HSE06 on r2SCAN geometries predicts that an O atom (bonded to 3 In and 1 Zn; 3.37 Å from the defect) at an O vacancy (charge +2; the missing O was bonded to 1 In, 1 Ga and 1 Zn; nearest metals Zn at 2.4 Å, In at 2.5 Å, Ga at 2.7 Å, Zn at 3.0 Å and In at 3.2 Å) in InGaZnO4 (amorphous, low density, 5.53 g/cm³) (remark: such values missed their lab check; a learned potential made the glass) has a ¹⁷O quadrupolar coupling constant C_Q of -1.93 MHz.